Computed values

crystal	system	functional	remark	result
bare Ru(0001) slab	Ru atom (in C5H5Ru; bonded to 5 C, and to 3 Ru of the surface) of the adsorbed product of the step RuCp2 → Ru(C5H5)* + C5H5*, adsorbed at an areal density of 0.99/nm²	r2SCAN ΔSCF on r2SCAN+rVV10 geometries	its lab check passed, but had no case like this; the product may have lower forms; less sure for a transition metal in a compound	Ru 3d5/2 BE (vs. E$_{F}$, one-point calibration to experiment) 279.81 eV; Ru 3d5/2 binding energy shift relative to the substrate peak -0.19 eV; initial-state part of BE(Ru 3d5/2) − BE(substrate Ru 3d5/2) -0.21 eV; final-state term of ΔE$_{B}$(Ru 3d5/2) relative to the substrate peak 0.02 eV
clean RuAl(110)	surface Ru atom (bonded to 6 Al and 4 Ru, and to Cl and W of the adsorbate; 0.2 Å above the adsorbate-free surface's top heavy atom; one of 2 alike) beside reacted WOCl4 (split into Cl3OW (on Al and Ru) and Cl (on Al and Ru)), adsorbed at an areal density of 1.00/nm²	RPBE ΔSCF on r2SCAN+rVV10 geometries	its lab check passed, but had no case like this; its calibration, in a metal, may not carry over; other products may be lower	Ru 3d5/2 BE (vs. E$_{F}$, one-point calibration to experiment) 279.18 eV